When an O vacancy in BiO3Y in R3c, #161 is calculated with r2SCAN with HSE06 band edges (remark: further charges may be stable), the transition level above valence band (+2/0) is 2.51 eV and the transition level below conduction band (+2/0) is 1.79 eV.
When a H interstitial in CuMgO4V in Cmcm, #63 is calculated with r2SCAN with HSE06 band edges, the zero phonon line (hole capture at charge 0) is 1.42 eV, the relaxation energy (hole capture at charge 0) is 0.62 eV, the mean phonon energy (hole capture at charge 0) is 65 meV, the lower bound on the Huang Rhys factor (hole capture at charge 0) is 9.5, the classical barrier to nonradiative capture (hole capture at charge 0) is 0.27 eV and the emission peak if radiative (hole capture at charge 0) is 0.81 eV.